According to HISS, Ga on Zr's site in monoclinic ZrO2 (P21/c) (net spin 2 μB at charge +1 and 1 μB at charge 0, in a metastable form at charge 0) (remark: the same atoms are lower as another defect; the host also self-traps holes; from an extrapolated curve; such barriers missed their lab check, and real ones can be far lower) has a classical capture barrier from the configuration-coordinate curves (hole capture at charge 0) of 0.03 eV and a Marcus capture barrier (hole capture at charge 0) of 0.03 eV.